Within r2SCAN, an O atom (bonded to 1 In, 1 Ga and 2 Zn; 3.44 Å from the defect) at interstitial H (charge +1; as a hydroxyl; nearest metals Zn at 2.5 Å, Zn at 2.5 Å, In at 2.7 Å, In at 2.7 Å and In at 2.7 Å) in amorphous In-Ga-Zn oxide (In:Ga:Zn = 1:1:2) (remark: such values missed their lab check; a learned potential made the glass; includes a lasting rearrangement of the glass) is found to have a ¹⁷O NMR quadrupolar coupling parameter C_Q of 3.71 MHz and an asymmetry parameter η of the electric field gradient tensor of 0.55.
Within TASK on r2SCAN geometries, the 4H polytype of SiC (P6₃mc) with sulfur substituted for 6.25% of its carbon atoms (3.0×10²¹ dopants per cm³) (periodic array of neutral dopants, site beside 4 Si (hexagonal), at the undoped r2SCAN lattice, site symmetry 3m, no spin-orbit coupling) (remark: not checked against measurements; the structure may be peculiar to so small a cell; another form is close in energy, and other methods may prefer it; the conduction band edge is ill-defined) is found to have a doping-induced energy shift of the fourth-lowest CBM-derived level of 0.399 eV and a spectral weight of the 4th-lowest sublevel of the split conduction band minimum of 21 %.
Within r2SCAN, an In atom (neighbours O at 2.07, 2.09, 2.16, 2.17 and 2.21 Å; nearest metal Ga at 3.00 Å; 5.84 Å from the defect) at an O vacancy holding one H (charge 0; as H on metal; the missing O was bonded to 1 In, 1 Ga and 1 Zn; nearest metals Ga at 1.7 Å, Zn at 2.2 Å, In at 2.6 Å, Zn at 3.1 Å and Zn at 3.5 Å) in low-density amorphous structure of InGaZnO4 at 5.53 grams per cubic centimetre (remark: not checked against measurements; a learned potential made the glass; this method's Ga and In couplings were 30 to 70% too small in two measured radicals; the isotropic part lacks core polarization; this form is never the stable one in HSE06) is found to have a Fermi contact term for ¹¹⁵In of 187 MHz, an A_min(¹¹⁵In) (hyperfine principal value of smallest magnitude) of 183 MHz, a ¹¹⁵In A-tensor principal value (middle by absolute value) of 183 MHz and an A_max(¹¹⁵In) (hyperfine principal value of largest magnitude) of 195 MHz.
Within HISS, a Ta–H defect pair (Ta_Hf–H_i) in monoclinic HfO2 (net spin 0 μB at charge +2 and 1 μB at charge +1, in a metastable form at charge +1) (remark: one charge is never the lowest (negative U); the pair isn't bound at some charges; such barriers missed their lab check, and real ones can be far lower) is found to have a classical electron capture barrier at charge +2 from the configuration coordinate diagram of 0.16 eV and a nonradiative electron capture barrier in the Marcus approximation, charge state +2 before capture of 0.14 eV.
Within optB88-vdW//rev-vdW-DF2, Ru(acac)3 adsorbed on Al-terminated RuAl(100) precovered with 14.9 Al per nm² (1.61 nm² cell, acac: acetylacetonate) (remark: the same calculation in rev-vdW-DF2 missed its lab check on clean surfaces; the layer is metastable; it binds differently on the clean surface) is found to have a change in adsorption energy relative to the clean surface (positive = weaker binding) of -0.41 eV.
the TS of the ligand exchange NbBr5(g) + BCl3(g) → NbBr4Cl(g) + BBrCl2(g) (singlet path, step 2 of 2) was studied in ωB97X-D3(BJ), where its absolute value of the imaginary frequency equals 179 cm⁻¹ and its overall charge on the first reactant's atoms by Hirshfeld (stockholder) partitioning equals 0.14 e.
Within ωB97M(2) with measured sublimation enthalpies, the reaction Rh(acac)(cod)(g) → Rh(s) + cod(g) + 4/5 Hacac(g) + 3/10 C2H2(g) + 2/5 CO(g) (Hacac: acetylacetone (enol), acac: acetylacetonate, cod: 1,5-cyclooctadiene) (remark: the same calculation in ωB97M-V missed its lab check) is found to have a ΔH_298K for the reaction of 1.17 eV.
The etch step *RuO + *O → RuO2(g) (the Ru is an adatom, and takes O from the terrace) on (10-10) surface of ruthenium carrying 9.8 O per nm² on the terrace (0.92 nm² cell) was studied in transition-state theory on r2SCAN+rVV10 (remark: not checked against measurements; another form of the site takes a further ligand with no barrier; r2SCAN+rVV10's magnetism here may be an artefact; the products lie above the transition state), where its log10 of the rate constant for crossing the barrier (in s⁻¹) at 25 °C equals 8.1, its log10 of the rate constant for crossing the barrier (in s⁻¹) at 250 °C equals 10.2 and its log10 of the rate constant for crossing the barrier (in s⁻¹) at 600 °C equals 11.3.
A N–vacancy defect pair (N_i–V_Al) in intermetallic Al3Ti (I4/mmm) (vacancy on the 2b Al site, D022 structure) was studied in r2SCAN + defect scattering theory (remark: not checked against measurements), where its Δρ0,avg/c in the dilute limit equals 16.1 μΩ cm per at.%, its residual resistivity increase per at.% of defects along [100], dilute limit equals 12.6 μΩ cm per at.% and its out-of-plane (c-axis) residual resistivity per at.%, dilute limit equals 23.2 μΩ cm per at.%.
Within r2SCAN+rVV10, HBr/GeO2(110) (rutile, 2.8 molecules nm⁻² adsorbed on the clean surface) (1.07 nm² cell) (remark: sensitive to the slab's thickness) is found to have a HOMO level of the slab's upper half relative to vacuum of -7.79 eV and a LUMO level of the upper half of the slab relative to vacuum of -4.96 eV.
La-substituted rutile TiO2 with interstitial lithium (8-f.u. supercell, 1 La_Ti, 1 Li_i) (lowest arrangement found, stress-free, space group P1, the ideal rutile cell's axes a ≤ b) was studied in LDA (remark: the same calculation in r2SCAN+rVV10 missed its lab check; the rutile cell is partly reconstructed; the cell is polar, so this may be a frozen ferroelectric's response; undoped rutile TiO2 comes out much too soft), where its soft-mode fraction of the ionic dielectric constant along b equals 0.30.
MgZnO2 (Pmc21) with 12.5% of the Zn sites occupied by Zr (2.6×10²¹ cm⁻³) (ordered alloy, periodic array of neutral dopants, at the undoped r2SCAN lattice, no spin-orbit coupling) was studied in r2SCAN (remark: not checked against measurements; the host is distorted throughout the cell; one dopant per cell can't show mixed charge states), where its number of free carriers per dopant atom in the host bands equals 0.00.
Within RPA@PBEsol//r2SCAN+rVV10, the reaction H2O(g) → O(surface) + H2(g) on diamond(111), with one H on each top C atom, after adsorbing 1.1 O per nm² (0.88 nm² cell) (remark: r2SCAN+rVV10 missed its lab check on metals) is found to have an average ΔE of reaction over the coverage range from zero to the present coverage of 0.88 eV.
An O atom (bonded to 3 In and 1 Ga; 2.72 Å from the defect) at an O vacancy holding one H (charge +1; as H on metal; the missing O was bonded to 3 In and 1 Ga; nearest metals Ga at 1.8 Å, In at 2.2 Å, In at 2.3 Å, In at 2.8 Å and Ga at 3.4 Å) in amorphous In-Ga oxide (In:Ga = 3:1) was studied in LAK on r2SCAN geometries (remark: such values missed their lab check; a learned potential made the glass), where its ¹⁷O NMR quadrupolar coupling parameter C_Q equals 2.19 MHz.
N_1 on monolayer MoSe2 was studied in rev-vdW-DF2 (remark: not checked against measurements; the adatom is metastable, as it's lower once it enters or rearranges the surface), where its adsorption energy relative to the free atom (negative = bound) equals -2.413 eV.
An O atom (bonded to 3 Ga at 1.83 to 2.04 Å) (the higher in coupling of 2 such) in amorphous indium gallium oxide with an atomic In:Ga ratio of 1:5 (defect-free, quenched sample 3) was studied in LAK on r2SCAN geometries (remark: such values missed their lab check; a learned potential made the glass), where its ¹⁷O NMR quadrupolar coupling parameter C_Q equals 5.64 MHz.
Within r2SCAN, near-interfacial V_O defect with one S atom added, a-La2O3 on a-SiO2 (1.8 Å into the amorphous La2O3 from interface 1) (remark: one site in one model; the defect moves or rebonds away from this site; a lower structure may be missing; includes a wider rearrangement of the stack; its depth differs with its charge; not checked against measurements) is found to have a binding energy Eb referenced to an isolated S atom, positive for a bound state, for the Fermi level at the middle of the amorphous La2O3 band gap of 4.62 eV.
A P–O defect pair (P_Ge–O_i) in zinc-blende Si0.5Ge0.5 (an ordered alloy, charge 0, spin 1/2, about Cs symmetry, nucleus: Si with 4 Ge at 2.40 to 2.41 Å, 5.99 Å from the atom with the most spin, mean of 2 alike) was studied in r2SCAN on HSE06 geometries (remark: this charge is never the stable one; probably depends on the cell's size; sensitive to the k-mesh), where its net spin within the atom's Voronoi cell equals 0.015 electrons.
The etch step (*Ge)3Ge(CH3) + HF(g) → (*Ge)2GeF(CH3) + *GeH (HF breaking the Ge-Ge back bond) on H-terminated Ge(111) with one H per top-layer Ge atom (1.25 nm² cell) was studied in rev-vdW-DF2//r2SCAN+rVV10 (remark: not checked against measurements), where its adsorption energy of the reactant in the initial state, negative when bound equals -0.16 eV and its ΔE from the separated reactants to the product equals 0.59 eV.
Within HSE06 on r2SCAN geometries, an O atom (bonded to 2 Ga and 1 Zn; 3.70 Å from the defect) at an O vacancy holding two H (charge +2; as one H on metal and a hydroxyl; the missing O was bonded to 1 Ga and 3 Zn; nearest metals Zn at 1.7 Å, Zn at 2.0 Å, Zn at 2.9 Å, Ga at 3.0 Å and Zn at 3.1 Å) in amorphous gallium zinc oxide with an atomic Ga:Zn ratio of 1:2 (remark: such values missed their lab check; a learned potential made the glass; includes a lasting rearrangement of the glass) is found to have a ¹⁷O NMR quadrupolar coupling parameter C_Q of 5.26 MHz.
Ta(NMe2)5 adsorbed on hydroxylated wurtzite ZnO(0001), with 5.6 bridging OH per nm² (coverage 0.92 per nm², intact) was studied in r2SCAN+rVV10 (remark: the slab has an unscreened polarization field; a bond of the surface opens), where its sum of the net atomic Bader charges over the adsorbate equals -0.02 e and its adsorbate-induced shift of the vacuum level equals 0.93 eV.
gaseous Cr(CO)4(NMe3)⁺ (quartet, cation of: tetracarbonyl(trimethylamine)chromium) was studied in ωB97M-V//ωB97X-D3(BJ) (remark: a ground state's spin is unsure), where its electronic energy of the doublet relative to the quartet equals 0.09 eV.
Within binary-encounter-Bethe (BEB) theory on G0W0 levels//ωB97X-D3(BJ), gaseous ZrCl3(NEt2) (name: trichloro(diethylamido)zirconium) (remark: not checked against measurements) is found to have an electron-impact ionization rate constant (Maxwellian EEDF, Te = 2 eV) of 5.5e-16 m³/s, an electron-impact ionization rate constant (Maxwellian EEDF, Te = 3 eV) of 5.1e-15 m³/s, an electron-impact ionization rate constant (Maxwellian EEDF, Te = 5 eV) of 3.6e-14 m³/s and an electron-impact ionization rate constant (Maxwellian EEDF, Te = 10 eV) of 2e-13 m³/s.
The band of the torsion of OH bonded to Zr (one mode per cell) at the reacting site before the step Zr-O-H* + HfCl4 → Zr-O-HfCl3* + HCl (earlier: ZrCl4 binds at O-H and loses Cl as HCl, then H2O replaces the grafted group's Cl with OH, releasing HCl (three times)) on hydroxylated α-cristobalite SiO2(101) (single silanols, 4.9 OH/nm²) (1.6 nm² cell) was studied in PBEsol (remark: not checked against measurements; less sure, as it couples to atoms that were held), where its infrared intensity per cell for polarization perpendicular to the surface equals 8.8 km/mol.